Relaxed structures from a DFT study of an ordered monolayer of the phosphonic acid C2H7O3P (R-PO(OH)2 → RPO3H* + H*, R = ethyl, H* on a surface anion) on bare GaN(10-10)

They can include metastable forms, forms that only their symmetry keeps from distorting, and reference structures, such as a clean host or a free molecule. Many lattices were held, and may come from another functional. Learned potentials proposed many of the starting structures, and made any amorphous part.

A slab (4 C, 24 Ga, 14 H, 24 N, 6 O and 2 P atoms), relaxed in rev-vdW-DF2 with the first 24 atoms held:
74
Lattice="-8.053 1.5158 0 -0.3234 -6.0632 0 0 0 36" pbc="T T F"
N -2.652 -5.104 1
N -7.912 -2.072 1
N -5.12 -0.557 1
Ga -7.057 -3.647 1.248
Ga -4.265 -2.131 1.248
Ga -1.473 -0.616 1.248
Ga -1.551 -3.802 1.797
Ga -6.812 -0.77 1.797
Ga -4.02 0.746 1.797
N -5.271 -3.609 1.881
N -2.479 -2.093 1.881
N -7.74 0.939 1.881
N -1.259 -4.341 3.729
N -6.519 -1.309 3.729
N -3.727 0.207 3.729
Ga -0.334 -6.043 3.779
Ga -5.595 -3.012 3.779
Ga -2.803 -1.496 3.779
Ga -2.953 -4.549 4.622
N -6.677 -4.348 4.649
N -3.885 -2.832 4.649
Ga -8.214 -1.517 4.622
N -1.093 -1.316 4.649
Ga -5.422 -0.001 4.622
N -2.65 -5.098 6.495
Ga -6.983 -3.778 6.512
Ga -4.199 -2.269 6.509
N -7.913 -2.062 6.503
Ga -1.396 -0.752 6.51
N -5.128 -0.554 6.481
Ga -4.362 -5.301 7.404
Ga -1.555 -3.791 7.433
N -2.492 -2.079 7.419
Ga -6.809 -0.753 7.437
N -7.748 0.967 7.441
N -5.291 -3.578 7.457
N -3.749 0.188 9.226
Ga -8.368 -4.524 9.29
N -1.247 -4.338 9.316
Ga -5.603 -3.024 9.324
Ga -2.814 -1.509 9.251
N -6.501 -1.306 9.299
N -1.102 -1.309 10.107
Ga -2.971 -4.592 10.17
N -6.675 -4.371 10.216
Ga -0.161 -2.993 10.2
N -3.865 -2.873 10.154
Ga -5.407 0 10.245
H -3.898 -2.564 11.146
H -1.268 -1.074 11.103
H -6.93 -4.126 11.211
O -2.909 -5.282 11.886
O -7.773 -1.455 11.987
O -4.863 -0.39 11.989
O -2.756 -1.686 12.559
P -3.421 -0.322 12.626
O -7.819 -3.88 12.782
P -8.019 -2.445 13.181
H -1.896 -2.864 13.347
O -1.417 -3.657 13.75
H -4.064 -3.679 13.894
H -5.641 -4.512 13.978
H -5.886 -1.93 14.061
H -7.263 0.252 14.175
C -3.595 0.256 14.317
C -4.634 -4.461 14.418
C -6.903 -1.886 14.484
H -2.565 0.317 14.708
H -4.122 -0.536 14.876
C -7.242 -0.482 14.995
H -6.956 -2.637 15.291
H -4.733 -4.156 15.471
H -0.177 -1.992 15.481
H -6.499 -0.149 15.736

A slab (4 C, 24 Ga, 14 H, 24 N, 6 O and 2 P atoms), relaxed in rev-vdW-DF2 with the first 24 atoms held:
74
Lattice="8.3763 4.5474 0 -2.4687 4.5474 0 0 0 36" pbc="T T F"
N 0.464 2.475 1
N 3.256 3.991 1
N 6.048 5.507 1
Ga 1.319 0.9 1.248
Ga 4.111 2.416 1.248
Ga 6.903 3.932 1.248
Ga -1.228 2.262 1.797
Ga 1.564 3.777 1.797
Ga 4.356 5.293 1.797
N -2.155 3.97 1.881
N 0.637 5.486 1.881
N 3.429 7.002 1.881
N -0.935 1.723 3.729
N 1.857 3.239 3.729
N 4.649 4.754 3.729
Ga -0.011 0.02 3.779
Ga 2.781 1.536 3.779
Ga 5.573 3.052 3.779
Ga 0.163 3.03 4.622
Ga 2.955 4.546 4.622
N -0.769 4.747 4.649
Ga 5.747 6.062 4.622
N 2.023 6.263 4.649
N 4.815 7.778 4.649
Ga 1.385 0.762 6.507
Ga 4.191 2.284 6.506
N 0.452 2.474 6.486
Ga 6.976 3.798 6.515
N 3.264 4.001 6.49
N 6.045 5.516 6.506
Ga -1.234 2.281 7.441
Ga 1.557 3.786 7.399
Ga 4.349 5.308 7.442
N 0.629 5.503 7.404
N 3.417 7.029 7.452
N 6.202 8.544 7.452
Ga 2.79 1.516 9.244
N 1.864 3.218 9.228
Ga -0.012 0.027 9.303
N -0.93 1.732 9.311
Ga 5.571 3.046 9.303
N 4.651 4.754 9.316
N -0.761 4.722 10.126
N 2.033 6.234 10.136
Ga 0.193 3.045 10.211
Ga 2.931 4.526 10.196
Ga 5.748 6.075 10.224
N 4.818 7.775 10.188
H -0.738 5.076 11.114
H 1.787 6.428 11.129
H 4.626 8.037 11.172
O 2.967 3.934 11.945
O 0.624 2.843 12.016
O 6.199 5.576 11.963
O 0.243 5.977 12.328
P 2.1 2.785 12.588
O 4.078 6.643 12.969
H -1.298 3.896 13.195
P 5.342 5.876 13.257
H 5.602 3.663 13.535
O 5.141 4.449 13.944
H 5.493 8.727 13.974
C -1.89 3.729 14.106
C 2.036 3.125 14.359
H 0.753 4.886 14.378
H 2.481 5.251 14.381
C 6.367 6.787 14.433
H 7.356 6.301 14.476
H 3.032 2.822 14.724
H 1.31 2.404 14.776
C 1.721 4.561 14.774
H -1.38 4.26 14.924
H 5.885 6.632 15.415
H 1.708 4.639 15.873

A slab (4 C, 24 Ga, 14 H, 24 N, 6 O and 2 P atoms), relaxed in rev-vdW-DF2 with the first 24 atoms held:
74
Lattice="-8.053 1.5158 0 -0.3234 -6.0632 0 0 0 36" pbc="T T F"
N -2.652 -5.104 1
N -7.912 -2.072 1
N -5.12 -0.557 1
Ga -7.057 -3.647 1.248
Ga -4.265 -2.131 1.248
Ga -1.473 -0.616 1.248
Ga -1.551 -3.802 1.797
Ga -6.812 -0.77 1.797
Ga -4.02 0.746 1.797
N -5.271 -3.609 1.881
N -2.479 -2.093 1.881
N -7.74 0.939 1.881
N -1.259 -4.341 3.729
N -6.519 -1.309 3.729
N -3.727 0.207 3.729
Ga -0.334 -6.043 3.779
Ga -5.595 -3.012 3.779
Ga -2.803 -1.496 3.779
Ga -2.953 -4.549 4.622
N -6.677 -4.348 4.649
N -3.885 -2.832 4.649
Ga -8.214 -1.517 4.622
N -1.093 -1.316 4.649
Ga -5.422 -0.001 4.622
N -2.659 -5.099 6.49
Ga -6.988 -3.781 6.507
Ga -4.191 -2.262 6.507
N -7.912 -2.062 6.498
Ga -1.399 -0.749 6.512
N -5.126 -0.552 6.488
Ga -1.561 -3.787 7.413
N -5.287 -3.581 7.422
N -2.491 -2.065 7.444
Ga -4.041 0.759 7.427
N -7.748 0.956 7.443
Ga -6.803 -0.761 7.451
Ga -8.358 -4.544 9.287
N -1.257 -4.362 9.261
Ga -5.597 -3.032 9.266
Ga -2.831 -1.462 9.28
N -6.507 -1.321 9.312
N -3.771 0.22 9.273
Ga -2.962 -4.541 10.144
N -3.877 -2.844 10.128
N -6.644 -4.374 10.176
Ga -0.175 -3.053 10.197
N -1.095 -1.334 10.167
Ga -5.45 -0.054 10.424
H -6.828 -4.012 11.127
H -4.064 -2.561 11.105
H -1.216 -1.03 11.144
O -4.091 -0.542 11.836
O -8.14 -2.291 11.927
O -2.697 -4.797 12.011
O -6.618 -0.348 12.05
O -5.756 -2.749 12.65
P -6.889 -1.728 12.708
P -3.372 0.39 12.817
H -5.137 -3.969 13.272
H -1.834 -1.301 13.366
O -4.639 -4.785 13.694
C -2.459 -0.63 13.983
H -1.123 -4.145 14.446
H -4.033 -2.092 14.366
C -7.383 -1.418 14.421
H -7.925 -0.459 14.437
H -1.774 0.031 14.536
H -7.712 -3.516 14.945
C -3.35 -1.441 14.93
C -8.234 -2.547 15.007
H -6.451 -1.268 14.991
H -2.731 -2.077 15.581
H -3.947 -0.773 15.569
H -0.418 -3.87 16.065

A slab (4 C, 24 Ga, 14 H, 24 N, 6 O and 2 P atoms), relaxed in rev-vdW-DF2 with the first 24 atoms held:
74
Lattice="-8.053 1.5158 0 -0.3234 -6.0632 0 0 0 36" pbc="T T F"
N -2.652 -5.104 1
N -7.912 -2.072 1
N -5.12 -0.557 1
Ga -7.057 -3.647 1.248
Ga -4.265 -2.131 1.248
Ga -1.473 -0.616 1.248
Ga -1.551 -3.802 1.797
Ga -6.812 -0.77 1.797
Ga -4.02 0.746 1.797
N -5.271 -3.609 1.881
N -2.479 -2.093 1.881
N -7.74 0.939 1.881
N -1.259 -4.341 3.729
N -6.519 -1.309 3.729
N -3.727 0.207 3.729
Ga -0.334 -6.043 3.779
Ga -5.595 -3.012 3.779
Ga -2.803 -1.496 3.779
Ga -2.953 -4.549 4.622
N -6.677 -4.348 4.649
N -3.885 -2.832 4.649
Ga -8.214 -1.517 4.622
N -1.093 -1.316 4.649
Ga -5.422 -0.001 4.622
N -2.659 -5.098 6.488
Ga -6.984 -3.785 6.508
Ga -4.189 -2.264 6.513
N -7.914 -2.068 6.487
Ga -1.404 -0.75 6.509
N -5.119 -0.547 6.503
Ga -4.343 -5.302 7.442
Ga -1.562 -3.785 7.411
N -5.28 -3.587 7.432
Ga -6.82 -0.76 7.425
N -7.754 0.956 7.428
N -2.493 -2.061 7.456
N -1.269 -4.356 9.24
Ga -5.598 -3.025 9.275
Ga -2.798 -1.49 9.313
N -6.519 -1.32 9.28
Ga -0.017 0.003 9.271
N -3.706 0.221 9.319
N -6.675 -4.38 10.129
Ga -2.948 -4.509 10.229
N -3.896 -2.829 10.167
Ga -8.212 -1.556 10.188
N -1.072 -1.357 10.184
Ga -5.419 -0.013 10.221
H -6.77 -4.086 11.119
H -4.112 -2.57 11.147
H -1.108 -1.036 11.175
O -8.036 -2.272 11.899
O -5.134 -0.733 11.914
O -2.401 -4.646 11.998
O -5.178 -4.369 12.591
P -0.987 -4.729 12.662
O -0.206 -0.116 12.68
P -5.075 0.305 13.123
H -7.181 0.652 13.525
H -2.883 -0.391 13.653
O -6.406 0.152 13.969
H -4.363 -2.471 14.059
H -1.386 -2.957 14.169
C -3.817 -0.351 14.238
C -1.142 -4.024 14.311
H -7.061 -2.234 14.623
H -2.012 -4.499 14.791
C -4.158 -1.72 14.839
H -3.676 0.408 15.027
C -7.919 -2.68 15.141
H -7.702 -3.742 15.328
H -3.317 -2.08 15.453
H -5.043 -1.652 15.486
H -8.029 -2.173 16.112

A slab (2 C, 16 Ga, 7 H, 16 N, 3 O and 1 P atoms), relaxed in rev-vdW-DF2 with the first 16 atoms held:
45
Lattice="0.3234 6.0632 0 -5.2608 3.0316 0 0 0 36" pbc="T T F"
N -4.797 5.507 1
N -2.005 7.022 1
Ga -3.942 3.932 1.248
Ga -1.15 5.448 1.248
Ga -1.228 2.262 1.797
Ga -3.697 6.809 1.797
N -2.155 3.97 1.881
N -4.624 8.518 1.881
N -0.935 1.723 3.729
N -3.404 6.27 3.729
Ga -0.011 0.02 3.779
Ga -2.48 4.567 3.779
N -3.561 3.231 4.649
N -0.769 4.747 4.649
Ga -5.098 6.062 4.622
Ga -2.306 7.578 4.622
Ga -3.867 3.799 6.51
Ga -1.079 5.312 6.51
N -4.796 5.515 6.493
N -2.013 7.026 6.492
Ga -1.24 2.283 7.408
Ga -3.701 6.816 7.441
N -4.632 8.533 7.424
N -2.174 4.004 7.453
N -0.931 1.714 9.234
Ga -0.006 0.01 9.259
Ga -2.479 4.567 9.316
N -3.404 6.269 9.326
Ga -2.607 1.527 10.205
Ga 0.139 3.018 10.205
N -3.559 3.211 10.156
N -0.754 4.733 10.156
H -3.814 3.403 11.148
H -0.776 5.052 11.148
O -2.143 1.236 11.972
O -5.128 5.5 11.971
O -4.926 9.068 12.504
P -0.703 1.294 12.626
H -2.705 3.128 13.913
H -1.128 3.976 13.918
C -0.994 1.834 14.32
C -1.72 3.183 14.402
H -1.57 1.03 14.808
H -0.007 1.872 14.809
H -1.877 3.469 15.453

A slab (2 C, 16 Ga, 7 H, 16 N, 3 O and 1 P atoms), relaxed in rev-vdW-DF2 with the first 16 atoms held:
45
Lattice="5.5842 3.0316 0 -2.4687 4.5474 0 0 0 36" pbc="T T F"
N 0.464 2.475 1
N 3.256 3.991 1
Ga 1.319 0.9 1.248
Ga 4.111 2.416 1.248
Ga -1.228 2.262 1.797
Ga 1.564 3.777 1.797
N -2.155 3.97 1.881
N 0.637 5.486 1.881
N -0.935 1.723 3.729
N 1.857 3.239 3.729
Ga -0.011 0.02 3.779
Ga 2.781 1.536 3.779
Ga 0.163 3.03 4.622
Ga 2.955 4.546 4.622
N -0.769 4.747 4.649
N 2.023 6.263 4.649
Ga 1.4 0.77 6.51
Ga 4.176 2.277 6.51
N 0.472 2.487 6.492
N 3.241 3.99 6.491
N -2.166 3.989 7.412
Ga 4.35 5.304 7.395
Ga 1.556 3.794 7.451
N 0.621 5.515 7.467
Ga -0.005 0.008 9.25
N 4.655 4.741 9.223
Ga 2.781 1.536 9.329
N 1.857 3.241 9.331
Ga 0.135 3.014 10.197
Ga 2.985 4.561 10.204
N -0.769 4.724 10.161
N 2.042 6.25 10.163
H -1.034 4.912 11.152
H 2.029 6.576 11.154
O 0.154 2.445 11.952
O 3.446 4.243 11.966
O -2.454 4.521 12.541
P -0.703 1.298 12.63
H 4.014 5.859 14.186
C -0.998 1.891 14.303
H 0.947 2.841 14.573
H 3.933 4.183 14.796
C 0.302 2.11 15.085
H 0.868 1.172 15.189
H 0.084 2.492 16.093

A slab (2 C, 16 Ga, 7 H, 16 N, 3 O and 1 P atoms), relaxed in rev-vdW-DF2 with the first 16 atoms held:
45
Lattice="0.3234 6.0632 0 -5.2608 3.0316 0 0 0 36" pbc="T T F"
N -4.797 5.507 1
N -2.005 7.022 1
Ga -3.942 3.932 1.248
Ga -1.15 5.448 1.248
Ga -1.228 2.262 1.797
Ga -3.697 6.809 1.797
N -2.155 3.97 1.881
N -4.624 8.518 1.881
N -0.935 1.723 3.729
N -3.404 6.27 3.729
Ga -0.011 0.02 3.779
Ga -2.48 4.567 3.779
N -3.561 3.231 4.649
N -0.769 4.747 4.649
Ga -5.098 6.062 4.622
Ga -2.306 7.578 4.622
Ga -3.872 3.795 6.512
Ga -1.074 5.314 6.512
N -4.793 5.515 6.49
N -2.014 7.024 6.49
Ga -1.237 2.278 7.4
N -2.171 3.999 7.437
Ga -3.701 6.818 7.442
N -4.634 8.536 7.45
N -0.936 1.725 9.222
Ga -0.015 0.027 9.297
Ga -2.467 4.545 9.291
N -3.394 6.253 9.319
Ga -2.606 1.508 10.207
Ga 0.156 3.007 10.207
N -3.555 3.204 10.175
N -0.75 4.726 10.175
H -3.655 3.52 11.158
H -0.961 4.981 11.158
O -5.022 5.283 11.909
O -1.694 7.092 11.909
P -1.159 2.137 12.677
O -1.873 3.456 12.733
H -4.313 3.192 13.625
H -0.311 5.361 13.612
C -0.017 0.04 14.142
C -0.751 1.382 14.26
H -1.708 1.275 14.799
H -0.148 2.128 14.806
H -4.743 8.731 15.145

A slab (4 C, 40 Ga, 14 H, 40 N, 6 O and 2 P atoms), relaxed in rev-vdW-DF2 with the first 40 atoms held:
106
Lattice="-13.6372 -1.5158 0 -0.3234 -6.0632 0 0 0 36" pbc="T T F"
N -5.444 -6.62 1
N -13.497 -5.104 1
N -2.652 -5.104 1
N -10.705 -3.588 1
N -7.912 -2.072 1
Ga -12.642 -6.679 1.248
Ga -9.85 -5.163 1.248
Ga -7.057 -3.647 1.248
Ga -4.265 -2.131 1.248
Ga -1.473 -0.616 1.248
Ga -4.343 -5.317 1.797
Ga -12.396 -3.802 1.797
Ga -1.551 -3.802 1.797
Ga -9.604 -2.286 1.797
Ga -6.812 -0.77 1.797
N -10.855 -6.64 1.881
N -8.063 -5.125 1.881
N -5.271 -3.609 1.881
N -13.324 -2.093 1.881
N -2.479 -2.093 1.881
N -4.051 -5.856 3.729
N -12.104 -4.341 3.729
N -1.259 -4.341 3.729
N -9.312 -2.825 3.729
N -6.519 -1.309 3.729
Ga -11.179 -6.043 3.779
Ga -0.334 -6.043 3.779
Ga -8.387 -4.527 3.779
Ga -5.595 -3.012 3.779
Ga -2.803 -1.496 3.779
N -12.261 -7.38 4.649
Ga -5.745 -6.065 4.622
N -9.469 -5.864 4.649
Ga -2.953 -4.549 4.622
N -6.677 -4.348 4.649
Ga -11.006 -3.033 4.622
Ga -0.161 -3.033 4.622
N -3.885 -2.832 4.649
Ga -8.214 -1.517 4.622
N -1.093 -1.316 4.649
Ga -12.561 -6.814 6.509
N -5.442 -6.625 6.486
Ga -9.775 -5.3 6.511
N -13.498 -5.103 6.484
N -2.662 -5.093 6.511
Ga -6.985 -3.778 6.512
N -10.699 -3.58 6.487
Ga -4.187 -2.281 6.529
N -7.924 -2.067 6.491
Ga -1.406 -0.746 6.512
Ga -7.143 -6.82 7.41
N -10.866 -6.62 7.447
Ga -4.377 -5.31 7.422
N -8.08 -5.097 7.436
Ga -12.4 -3.782 7.393
Ga -1.552 -3.77 7.409
N -5.297 -3.594 7.445
Ga -9.609 -2.275 7.439
N -13.336 -2.066 7.429
N -2.479 -2.056 7.454
N -12.103 -4.336 9.216
N -6.519 -1.302 9.234
Ga -11.179 -6.034 9.291
N -4.068 -5.89 9.326
Ga -8.374 -4.542 9.288
N -1.235 -4.369 9.302
Ga -5.571 -2.993 9.336
N -9.311 -2.837 9.316
Ga -13.633 -1.534 9.279
Ga -2.824 -1.534 9.357
Ga -3.032 -4.425 9.947
Ga -5.778 -6.085 10.243
N -9.467 -5.881 10.167
Ga -13.769 -4.559 10.187
N -6.671 -4.355 10.175
Ga -11.016 -3.051 10.206
N -3.887 -2.842 10.185
Ga -8.196 -1.517 10.196
N -11.923 -1.329 10.166
N -1.076 -1.343 10.18
H -12.458 -7.138 11.148
H -9.542 -5.579 11.158
H -6.877 -4.09 11.156
H -1.083 -1.084 11.185
O -13.222 -5.029 11.906
O -10.988 -3.769 11.926
O -7.642 -1.951 11.918
O -5.451 -0.611 12.006
P -12.395 -3.89 12.667
O -13.142 -2.584 12.676
P -6.867 -0.8 12.71
O -7.979 -5.586 12.754
H -4.923 -2.882 13.563
H -11.911 -6.699 13.691
H -10.322 -5.854 13.684
H -6.524 -3.658 13.749
C -11.288 -5.949 14.203
C -5.827 -2.928 14.19
C -12.008 -4.596 14.276
C -6.483 -1.547 14.305
H -12.968 -4.673 14.815
H -11.398 -3.84 14.8
H -5.836 -0.826 14.833
H -7.435 -1.598 14.859
H -11.086 -6.322 15.219
H -5.533 -3.296 15.185

A slab (4 C, 40 Ga, 14 H, 40 N, 6 O and 2 P atoms), relaxed in rev-vdW-DF2 with the first 40 atoms held:
106
Lattice="-2.1454 10.6106 0 -8.053 1.5158 0 0 0 36" pbc="T T F"
N -2.328 0.959 1
N -7.589 3.991 1
N -4.797 5.507 1
N -2.005 7.022 1
N -7.266 10.054 1
Ga -6.734 2.416 1.248
Ga -3.942 3.932 1.248
Ga -1.15 5.448 1.248
Ga -6.411 8.479 1.248
Ga -3.619 9.995 1.248
Ga -1.228 2.262 1.797
Ga -6.489 5.293 1.797
Ga -3.697 6.809 1.797
Ga -8.957 9.841 1.797
Ga -6.165 11.357 1.797
N -4.948 2.455 1.881
N -2.155 3.97 1.881
N -7.416 7.002 1.881
N -4.624 8.518 1.881
N -9.885 11.549 1.881
N -0.935 1.723 3.729
N -6.196 4.754 3.729
N -3.404 6.27 3.729
N -8.665 9.302 3.729
N -5.873 10.818 3.729
Ga -0.011 0.02 3.779
Ga -5.272 3.052 3.779
Ga -2.48 4.567 3.779
Ga -7.74 7.599 3.779
Ga -4.948 9.115 3.779
Ga -2.63 1.514 4.622
N -6.354 1.715 4.649
N -3.561 3.231 4.649
Ga -7.89 4.546 4.622
Ga -5.098 6.062 4.622
N -8.822 6.263 4.649
Ga -2.306 7.578 4.622
N -6.03 7.778 4.649
N -3.238 9.294 4.649
Ga -7.567 10.609 4.622
N -2.345 0.962 6.494
Ga -6.66 2.275 6.509
Ga -3.865 3.785 6.524
N -7.599 3.987 6.485
Ga -1.078 5.309 6.505
N -4.795 5.515 6.509
N -2.004 7.029 6.487
Ga -6.327 8.351 6.515
Ga -3.556 9.863 6.515
N -7.253 10.065 6.495
Ga -1.253 2.282 7.417
N -4.977 2.475 7.438
N -2.161 4.011 7.428
Ga -6.51 5.289 7.398
Ga -3.689 6.84 7.413
N -7.417 7.016 7.42
Ga -8.956 9.861 7.4
N -9.903 11.565 7.422
Ga -4.027 0.768 7.463
N -4.64 8.549 7.485
N -0.954 1.71 9.241
N -8.642 9.285 9.227
Ga -0.016 0.023 9.259
Ga -5.212 3.03 9.336
Ga -2.504 4.505 9.326
N -6.219 4.72 9.299
N -3.362 6.277 9.309
Ga -7.743 7.576 9.254
Ga -4.937 9.144 9.356
N -5.867 10.829 9.351
Ga -5.109 6.075 9.968
N -6.359 1.697 10.145
N -8.807 6.242 10.143
N -3.584 3.269 10.203
Ga -7.938 4.517 10.199
Ga -2.25 7.599 10.211
N -6.011 7.734 10.19
N -3.206 9.273 10.183
Ga -7.593 10.609 10.198
Ga -2.662 1.633 10.253
H -6.595 1.892 11.14
H -8.861 6.551 11.133
H -6.325 7.873 11.184
H -3.217 9.613 11.169
O -2.103 1.19 11.981
O -7.884 3.954 11.96
O -1.779 7.194 11.958
O -7.599 10.047 11.96
O -7.614 7.562 12.488
P -0.674 1.276 12.64
P -8.393 8.851 12.616
O -10.15 12.082 12.563
H -2.573 3.249 13.868
H -0.956 4.005 13.917
H -9.317 10.281 14.238
C -0.95 1.861 14.323
C -8.699 9.371 14.309
C -1.602 3.247 14.387
H -6.813 10.422 14.608
H -1.571 1.095 14.819
H -8.019 3.371 14.821
H -9.306 8.58 14.781
H -6.777 8.716 15.12
C -7.4 9.622 15.083
H -1.775 3.544 15.433
H -7.623 9.928 16.116

A slab (4 C, 40 Ga, 14 H, 40 N, 6 O and 2 P atoms), relaxed in rev-vdW-DF2 with the first 40 atoms held:
106
Lattice="-13.6372 -1.5158 0 -0.3234 -6.0632 0 0 0 36" pbc="T T F"
N -5.444 -6.62 1
N -13.497 -5.104 1
N -2.652 -5.104 1
N -10.705 -3.588 1
N -7.912 -2.072 1
Ga -12.642 -6.679 1.248
Ga -9.85 -5.163 1.248
Ga -7.057 -3.647 1.248
Ga -4.265 -2.131 1.248
Ga -1.473 -0.616 1.248
Ga -4.343 -5.317 1.797
Ga -12.396 -3.802 1.797
Ga -1.551 -3.802 1.797
Ga -9.604 -2.286 1.797
Ga -6.812 -0.77 1.797
N -10.855 -6.64 1.881
N -8.063 -5.125 1.881
N -5.271 -3.609 1.881
N -13.324 -2.093 1.881
N -2.479 -2.093 1.881
N -4.051 -5.856 3.729
N -12.104 -4.341 3.729
N -1.259 -4.341 3.729
N -9.312 -2.825 3.729
N -6.519 -1.309 3.729
Ga -11.179 -6.043 3.779
Ga -0.334 -6.043 3.779
Ga -8.387 -4.527 3.779
Ga -5.595 -3.012 3.779
Ga -2.803 -1.496 3.779
N -12.261 -7.38 4.649
Ga -5.745 -6.065 4.622
N -9.469 -5.864 4.649
Ga -2.953 -4.549 4.622
N -6.677 -4.348 4.649
Ga -11.006 -3.033 4.622
Ga -0.161 -3.033 4.622
N -3.885 -2.832 4.649
Ga -8.214 -1.517 4.622
N -1.093 -1.316 4.649
Ga -12.563 -6.828 6.528
N -5.438 -6.611 6.487
Ga -9.782 -5.293 6.512
N -13.494 -5.109 6.485
N -2.663 -5.098 6.491
Ga -6.976 -3.782 6.509
N -10.714 -3.576 6.512
Ga -4.191 -2.269 6.51
N -7.914 -2.071 6.484
Ga -1.401 -0.746 6.511
Ga -7.139 -6.814 7.394
Ga -4.349 -5.306 7.438
N -8.075 -5.097 7.429
Ga -12.43 -3.793 7.422
Ga -1.558 -3.787 7.408
N -5.281 -3.588 7.448
Ga -9.604 -2.253 7.409
N -13.35 -2.078 7.444
N -2.496 -2.066 7.435
N -10.856 -6.603 7.452
N -1.255 -4.331 9.231
N -6.518 -1.304 9.218
Ga -13.948 -7.541 9.334
N -4.05 -5.87 9.314
Ga -8.372 -4.564 9.28
N -12.121 -4.373 9.325
Ga -5.594 -3.001 9.294
N -9.286 -2.851 9.303
Ga -2.789 -1.512 9.287
Ga -11.202 -6.081 9.353
Ga -11.085 -2.908 9.945
N -12.265 -7.389 10.181
Ga -5.754 -6.081 10.205
N -9.455 -5.889 10.177
Ga -2.932 -4.551 10.19
N -6.662 -4.359 10.166
Ga -0.193 -3.052 10.246
N -3.88 -2.852 10.17
Ga -8.185 -1.524 10.19
N -1.088 -1.324 10.175
H -6.874 -4.111 11.15
H -9.47 -5.628 11.181
H -3.952 -2.555 11.164
H -1.291 -1.049 11.153
O -2.347 -5.011 11.894
O -7.641 -1.98 11.915
O -5.403 -0.728 11.929
O -13.821 -5.142 12.014
O -7.879 -5.59 12.658
P -1.595 -3.863 12.712
P -6.813 -0.835 12.666
O -2.419 -2.608 12.787
H -6.328 -3.628 13.743
H -4.743 -2.777 13.731
H -0.439 -5.415 14.084
C -5.713 -2.865 14.246
H -2.853 -6.086 14.322
C -1.209 -4.653 14.287
C -6.438 -1.514 14.288
H -7.402 -1.584 14.82
H -5.835 -0.746 14.803
C -2.445 -5.278 14.947
H -0.75 -3.88 14.925
H -3.233 -4.526 15.103
H -5.519 -3.217 15.271
H -2.18 -5.702 15.928
